Calculated properties

Within GFN1-xTB (tight binding), Al6As5Sb [P3m1] (biaxially strained by -0.5% in the (0001) plane) is found to have a V/N of 22 Å^3/atom.